compound & space group & case & theory & result \\
\hline
Co2Si2Ge & P-3m1, no. 164 & constrained to the Co2Ga2Ge lattice & DFT (LDA) & density of states within about 0.2 eV of the Fermi level 0.381 states/eV per atom \\
Ti2CGe MAX phase & P63/mmc & - & HSE03 & density of states within about 0.2 eV of the Fermi level 0.309 states/eV per atom \\
ZrTe & P-6m2, no. 187 & - & AM05 & density of states within about 0.2 eV of the Fermi level 0.145 states/eV per atom \\
FeSi & Pm-3m & at 9 GPa & TM & density of states within about 0.2 eV of the Fermi level 0.316 states/eV per atom; mean Fermi velocity 1.782 10⁵ m/s \\
LiAuCa & Imm2, no. 44 & at 6 GPa & DFT-PBEsol & density of states within about 0.2 eV of the Fermi level 0.461 states/eV per atom \\
AgPd2Sr2 & Immm, no. 71 & [010], [100] shear strain component = +1.5% & DFT-PBEsol & density of states within about 0.2 eV of the Fermi level 0.336 states/eV per atom; energy relative to the unstrained cell 0.628 meV/atom; shear stress 0.557 GPa \\
BaSi2 & P6/mmm & - & PBEsol+SOC & density of states within about 0.2 eV of the Fermi level 0.601 states/eV per atom; mean Fermi velocity 5.594 10⁵ m/s \\
PtCaGe & Imm2, no. 44 & at 3 GPa & optPBE-vdW & density of states within about 0.2 eV of the Fermi level 0.362 states/eV per atom \\